Computed values

Task: estimate the HSE06 result for a silicon vacancy close to the Si(111)/Si3N4 interface (1.7 Å into the Si from interface 1, at a site bonded to 4 Si) (remark: one site in one model; a metastable level; the defect moves or rebonds away from this site; this method missed its lab check).
Answer: transition level above valence band of Si (+2/+1) 0.13 eV, transition level below conduction band of Si (+2/+1) 1.00 eV, transition level above valence band of amorphous Si3N4 (+2/+1) 1.61 eV and transition level below conduction band of amorphous Si3N4 (+2/+1) 2.83 eV

Task: estimate the rev-vdW-DF2 result for F in a subsurface interstitial site below the mixed Ru–Si terminated (110) face of RuSi in the CsCl structure (the most weakly bound atom of an adsorbed layer of 9.6 F atoms/nm² (7 per cell), with the others left on the surface, most stable site up to 2.15 Å deep) (remark: a host atom moved far off its site; metastable, as a structure with a displaced host atom lies over 1 eV lower).
Answer: height of F above the clean surface's top atoms -2.24 Å, distance from F to the nearest Si 1.65 Å, distance from F to the nearest other F of the layer 3.97 Å and Bader charge of F -0.92 e

Q: What does PBEsol ΔSCF on r2SCAN+rVV10 geometries give for an N atom (in C6H18N3Ti; bonded to 2 C and Ti; one of 3 alike) of reacted Ti(NMe2)4 (split into C6H18FN3Ti (with F from the slab, with no bond to the surface) and C2H6N (on Si)) on silicon (100) surface in the 2×1 reconstruction with one fluorine atom bonded to each dimer atom (coverage 0.85 per nm²) (remark: not checked against measurements; other products may be lower)?
A: The core-level N 1s binding-energy shift (relative to N bonded to 2 C and Ti in gaseous Ti(NMe2)4) is 0.84 eV.

Q: What does HSE06-D3(BJ)//r2SCAN+rVV10 give for the etch step *Al + *OH + HBr(g) → *Al-Br + H2O(g) (HBr turning OH into H2O) on hydroxylated α-Al2O3(0001), with 5.1 terminal OH and 5.1 bridging OH per nm² (1.37 nm² cell) (remark: not checked against measurements; other bonds change too)?
A: The reaction energy (from the separated reactants to the separated products) is -0.13 eV and the reaction energy (from the separated reactants to the adsorbed products, before desorption) is -1.04 eV.

Task: estimate the HISS result for interstitial-type Na defect near the boundary of non-crystalline SiO2 on non-crystalline InGaZnO4 (1.7 Å into the amorphous SiO2 from interface 2, bonded to 5 O at charge +1, Fermi level at the VBM of amorphous InGaZnO4, against bcc Na) (remark: one site in one model; a hybrid's energy for a metal is a doubtful reference; not checked against measurements).
Answer: formation energy (charge +1) -5.49 eV

Q: What does HSE06 on r2SCAN+rVV10 geometries give for lithium-doped Hf0.5Zr0.5O2 in the polar Pca2_1 phase, Li on 6.25% of cation sites with compensating V_O on 4.69% of O sites (stress-free, one quasi-random Hf15Zr15Li2O61 cell, lowest unconstrained path found for polarization reversal in 32 formula units) (remark: the polar phase is strongly distorted)?
A: The computed band gap (at the transition state) is 5.54 eV.

Q: What does r2SCAN give for an interstitial Sn atom (Sn(i)) in W2C in P-31m?
A: The Bader charge of Sn is 0.37 e, the magnetic moment of Sn is 0 μB, the relaxation volume is 20.0 Å³, the shortest Sn-C distance is 2.36 Å and the shortest Sn-W distance is 2.57 Å.

Q: What does optB88-vdW//rev-vdW-DF2 give for the elementary step NH3(ad) → NH2(ad) + H(ad) on acac-modified Mo(321) (ligand density 1.8 nm⁻²) (1.67 nm² cell, acac: acetylacetonate) (remark: the same calculation in rev-vdW-DF2 missed its lab check on clean surfaces' barriers; the layer has a lower arrangement that the search missed; the clean surface's cell may differ in width)?
A: The energy of the transition state less that on the clean surface, both relative to the gas is 0.03 eV.

Q: What does r2SCAN with semicore states give for an In atom (bonded to 5 O at 2.04 to 2.23 Å) in non-crystalline In-Ga oxide of metal composition In:Ga = 2:1 (defect-free, quenched sample 6) (remark: such values missed their lab check, which had only other elements; a learned potential made the glass)?
A: The quadrupole coupling C_Q of ¹¹⁵In is 222 MHz.

Q: What does RPBE//rev-vdW-DF2 give for CH3CHCH2* → CH3CHCH* + H* over the clean Al-terminated D023-ZrAl3(110) surface (remark: not checked against measurements)?
A: The reaction energy (each species adsorbed separately) is 0.12 eV.

Q: What does r2SCAN-D4//rev-vdW-DF2 give for solid Y(C11H21Si2)3 (C11H21Si2 has SMILES C[Si](C)(C)c1cc[c-]([Si](C)(C)C)c1) (molecular crystal, space group P21/c, 4 formula units per primitive cell) (remark: the same calculation in rev-vdW-DF2 missed its lab check on differences between like compounds)?
A: The static sublimation energy (no vibrations) is 153.1 kJ/mol, the sublimation enthalpy at 298 K (estimated as the static energy minus 2RT) is 148.1 kJ/mol and the D4 dispersion part of the static sublimation energy is 121.1 kJ/mol.

Q: What does TASK give for interstitial O near the interface of SiO2 on the polar faces of Al0.25Ga0.75N (0.5 Å into the amorphous SiO2 from interface 2, the N face, (000-1), of Al0.25Ga0.75N against SiO2, bonded to 1 Ga + 1 Si at charge +2, bonded to 1 Ga + 1 Si at charge -2) (remark: one site in one model; includes a wider rearrangement of the stack; the defect moves or rebonds away from this site; not converged with the cell's size; the same calculation in HSE06 missed its lab check)?
A: The transition level above valence band of Al0.25Ga0.75N (+2/+1) is 0.45 eV.

Q: What does r2SCAN+rVV10 give for a C atom (in C6H18N3Ti; bonded to 3 H and N; one of 6 alike) of the adsorbed product of the step O-H* + Ti(NMe2)4 → O-Ti(NMe2)3* + HNMe2 on Si0.5Ge0.5(100) with all dimers as OH–Si–Ge–H, alternating in orientation along the row (coverage 0.82 per nm²) (remark: one random arrangement of the alloy; the product may have lower forms)?
A: The shortest bond length C-H is 1.09 Å, the longest bond length C-H is 1.10 Å, the bond length C-N is 1.44 Å and the height above the adsorbate-free surface's top heavy atom is 2.6 Å.

Q: What does harmonic transition-state theory on optB88-vdW//rev-vdW-DF2 give for the reaction HF* → F* + H* on Si-terminated MnP-type RhSi(011) (axes b < a < c) precovered with 10.1 F per nm² (1.58 nm² cell) (remark: the same calculation in rev-vdW-DF2 missed its lab check on clean surfaces' barriers; the surface itself rearranges; the layer rearranges into a lower form than its reference; the layer has a lower arrangement that the search missed; counts from the reactant's rearranged layer; the top may be too high, as its layer is in a higher form than the reactant's; may include a further rebuilding of the surface)?
A: The log10 of the forward rate constant in s⁻¹ (200 °C) is 8.7, the log10 of the forward rate constant in s⁻¹ (300 °C) is 9.4 and the log10 of the forward rate constant in s⁻¹ (400 °C) is 9.8.

Q: What does HISS give for a C dangling bond (backed by three Si) near the interface of SiO2 on the polar faces of 4H-SiC (0.8 Å into the 4H-SiC from interface 2, the C face, (000-1), of 4H-SiC against SiO2, total charge 0, reaction: C-H + HCl → C-Cl + H2) (remark: one path at one site in one model; the reactants have a lower arrangement; the products have a lower arrangement; not checked against measurements)?
A: The reaction energy (final less initial state) is 4.62 eV.

Q: What does TASK on r2SCAN geometries give for Pmc2₁ MgZnO2 with an Sb-for-Mg substitution level of 3.12% (6.6×10²⁰ cm⁻³) (ordered alloy, periodic array of neutral dopants, at the undoped r2SCAN lattice, no spin-orbit coupling) (remark: not checked against measurements; the mass is rough, as the band is strongly mixed)?
A: The band velocity relative to the undoped band's (corrected for the array's band folding, at the Fermi surface) is 0.71.

Task: estimate the RPBE result for Al3V in I4/mmm (D022 structure, in shear on (001) along [010], other stresses relaxed).
Answer: true shear stress (at 1.4% shear strain) 1.35 GPa, true shear stress (at 3.5% shear strain) 3.36 GPa, true shear stress (at 7% shear strain) 6.55 GPa, true shear stress (at 10.5% shear strain) 9.43 GPa, true shear stress (at 14% shear strain) 11.9 GPa and true shear stress (at 17.5% shear strain) 13.9 GPa

Q: What does HSE06 on r2SCAN geometries give for yttrium-doped cubic SrTiO3 (space group Pm-3m), 6.25% Sr-site substitution, 1.0×10²¹ cm⁻³ (periodic array of neutral dopants, at the undoped r2SCAN lattice, no spin-orbit coupling) (remark: this method missed its lab check; forms that distort the whole host were lower)?
A: The computed change in the band gap (undoped host with as many electrons in jellium) is 0.056 eV, the optical effective mass (undoped host with as many electrons in jellium) is 0.682 m_e and the unscreened plasma energy (undoped host with as many electrons in jellium) is 1.46 eV.

Q: What does LDA give for wurtzite ZnS alloyed with Ca at 25% of the cation sites (stress-free, one quasi-random Zn36Ca12S48 cell, lowest unconstrained path found for polarization reversal in 48 formula units) (remark: not checked against measurements)?
A: The switching barrier is 61.0 meV per formula unit.

Q: What does r2SCAN ΔSCF on r2SCAN+rVV10 geometries give for a C atom (in C6H17HfN2O; bonded to 3 H and C; one of 2 alike) of the adsorbed product of the step O-Hf(NEtMe)3* + H2O → O-Hf(NEtMe)2(OH)* + HNEtMe (earlier: Hf(NEtMe)4 binds at O-H and loses NEtMe as HNEtMe) on hydroxylated monoclinic ZrO2(001) surface (7.5 bridging OH/nm²) (coverage 0.93 per nm²) (remark: its lab check passed, but had no case like this; the product may have lower forms)?
A: The core-level C 1s binding energy (from the vacuum level of the adsorbate-free surface, calibrated to one measured line) is 289.46 eV.

Task: estimate the r2SCAN result for an O atom (bonded to 2 In and 2 Zn; 3.09 Å from the defect) at an O vacancy (charge +2; the missing O was bonded to 1 In and 3 Zn; nearest metals Zn at 1.9 Å, Zn at 2.1 Å, In at 2.5 Å, Zn at 2.6 Å and Zn at 3.1 Å) in a-In–Ga–Zn–O with cation ratio In:Ga:Zn = 2:1:3 (remark: such values missed their lab check; a learned potential made the glass).
Answer: quadrupole coupling C_Q of ¹⁷O -1.59 MHz and field-gradient asymmetry η 0.77

Task: estimate the r2SCAN result for an In atom (bonded to 5 O; to 6 O without the defect; 3.99 Å from the defect) at interstitial H (charge -1; as H on metal; nearest metals Ga at 1.6 Å, In at 1.9 Å, Ga at 2.9 Å, Ga at 3.3 Å and In at 3.6 Å) in non-crystalline In-Ga oxide of metal composition In:Ga = 1:2 (remark: such values missed their lab check, which had only other elements; a learned potential made the glass; usually not the lowest form at this charge).
Answer: quadrupole coupling C_Q of ¹¹⁵In 162 MHz and field-gradient asymmetry η 0.58

Q: What does rev-vdW-DF2 with HSE06 band edges give for a substitutional Ca impurity at the La site (Ca(La)) in hexagonal La2O3 in P-3m1 (with the pure elements as reservoirs) (remark: not checked against measurements)?
A: The formation energy with Fermi level in mid gap is 1.67 eV and the most stable charge with Fermi level in mid gap is -1 e.

Q: What does r2SCAN molecular dynamics give for one impact of a neutral 25 eV Ar atom on hydroxylated m-HfO2(-111) (terminal OH 2.3 nm⁻², bridging OH 2.3 nm⁻²) with 4.6 nm⁻² of OH then replaced by F (incident along the normal, on a line that passes 1.81 Å from O 0.2 Å below the top and 0.91 Å from O 1.0 Å below the top, slab at 0 K) (remark: not checked against measurements; one trajectory, not a mean)?
A: The kinetic energy of the reflected Ar is 3.59 eV, the share of its energy that the reflected Ar keeps is 14.4 %, the exit angle of the reflected Ar (from the normal) is 9 degrees and the scattering angle of the reflected Ar (from its incident direction) is 171 degrees.

Task: estimate the PBEsol ΔSCF on r2SCAN+rVV10 geometries result for an N atom (in F4H3N2W; bonded to 2 H, N and W) of the adsorbed product of the step O-WF5* + N2H4 → O-WF4(NHNH2)* + HF (earlier: WF6 binds at O-H and loses F as HF) on α-cristobalite SiO2(101) surface with 4.9 single silanol groups per nm² (coverage 0.61 per nm²) (remark: its lab check passed, but had no case like this; the product may have lower forms).
Answer: core-level N 1s binding energy (from the vacuum level of the adsorbate-free surface, calibrated to one measured line) 407.61 eV

Q: What does r2SCAN + one-dimensional multiphonon theory with HSE06 coupling give for the complex formed by a Zn-on-Ga antisite and the Ga vacancy (Zn(Ga)–V(Ga)) in ZnGaInO4 in P2/m (with its cations ordered, net spin 1 μB at charge -1 and 0 μB at charge -2) (remark: one charge is never the lowest (negative U); the spin is unsure; the pair isn't bound at some charges; one vibration describes it poorly; from an extrapolated curve; other routes probably dominate; near or past the s-wave limit, so it only shows fast capture; such values missed their lab check badly, and real capture can be far faster)?
A: The direct multiphonon capture cross-section at 300 K (hole capture at charge -2) is 1.5e-13 cm².

Q: What does HSE06 ΔSCF on r2SCAN+rVV10 geometries give for a surface Si atom (bonded to 3 N, and to Co of the adsorbate; 0.2 Å below the adsorbate-free surface's top heavy atom) beside intact adsorbed CoCp(CO)2 on clean β-Si3N4(0001) surface (coverage 0.67 per nm²) (remark: its lab check passed, but had no case like this; the surface is metastable, as it has a lower form)?
A: The core-level Si 2p3/2 binding energy (from the vacuum level of the adsorbate-free surface, calibrated to one measured line) is 106.71 eV and the core-level Si 2p3/2 binding-energy shift (relative to the substrate's own line) is -0.10 eV.

Task: estimate the RPBE//rev-vdW-DF2 result for H loss from adsorbed CoH(PF3)4 to give Co(PF3)4* and H* on the Co/Si termination of CoSi(100) after preadsorption of 2.6 PF3/nm² (1.56 nm² cell) (remark: the reactant is unbound in this method, so this means little).
Answer: activation barrier from the adsorbed reactant 1.08 eV

Q: What does HSE06 give for the complex formed by a substitutional Mg impurity at the Ti site and an interstitial H atom (Mg(Ti)–H(i)) in tetragonal TiSrO3 in I4/mcm (charge 0, spin 1/2, about C1 symmetry, nucleus: O with 2 Ti at 1.92 to 2.05 Å and 2 Sr at 2.66 to 2.69 Å, 2.55 Å from the atom with the most spin) (remark: this charge is never the stable one; some of the distortion may be the host's own)?
A: The principal ¹⁷O hyperfine value (smallest in size) is 1.62 MHz, the principal ¹⁷O hyperfine value (middle in size) is 2.14 MHz, the principal ¹⁷O hyperfine value (largest in size) is -67.7 MHz and the core-polarization part of the isotropic ¹⁷O hyperfine coupling is 20.3 MHz.

Task: estimate the r2SCAN result for Cl on the Ni site at the coincidence interface between NiAl(110) and O-terminated α-quartz SiO2(0001) (substituting for Ni on the interface plane, one solute atom per 1.74 nm², matched at 15:8 surface cells, rotated by 30°, SiO2 strained by 2.9% and 0.8%) (remark: not checked against measurements; an idealized interface, with no sites tried inside the SiO2; the partner has distorted; the solute relaxes over 1 Å off that site).
Answer: segregation energy from a substitutional site in bulk NiAl (negative if bound) -5.09 eV

Task: estimate the PBEsol result for Zn_6 cluster on the clean MgO(100) surface (lowest form found, unreacted with the surface) (remark: the same calculation in r2SCAN+rVV10 missed its lab check; a larger cell may hold a lower, longer shape).
Answer: binding energy per atom against isolated adatoms (positive if bound) 0.39 eV, energy to detach one atom as an isolated adatom 0.53 eV, energy per atom relative to the bulk metal 1.00 eV, binding energy per atom against free atoms (positive if bound) 0.58 eV, energy to split into adsorbed clusters of 4 and 2 atoms 0.74 eV and energy to split into adsorbed clusters of 3 and 3 atoms 1.02 eV

Task: estimate the ωB97M-V/C-PCM//B3LYP-D4 result for the aqueous cleavage of the Si-O bond of Si(OH)2F-OSi(OH)3 (a cluster model of SiO2) by H3PO4 (6 further explicit waters, etchant at 1 mol/L, associative path) (remark: this method missed its lab check).
Answer: Gibbs energy barrier at 25 °C (largest rise from the reactants or any minimum reached first) 69.0 kJ/mol and log10 of the Eyring rate per bond in s⁻¹ (25 °C, 1 mol/L of etchant) 0.7